crystal; case; functional; remark; ¹⁷O quadrupolar coupling constant C_Q [MHz]
amorphous Ga-Zn oxide (Ga:Zn = 1:5); O atom (bonded to 4 Zn at 1.90 to 2.03 Å), defect-free, quenched sample 1; r2SCAN with semicore states; "such values missed their lab check; a learned potential made the glass; the sign means little, as η is near 1"; -1.83
amorphous oxide with a metal composition of In:Ga:Zn = 2:1:1; O atom (bonded to 1 Ga and 3 Zn at 1.89 to 2.04 Å), defect-free quenched configuration #4; r2SCAN with semicore states; "such values missed their lab check; a learned potential made the glass"; -3.00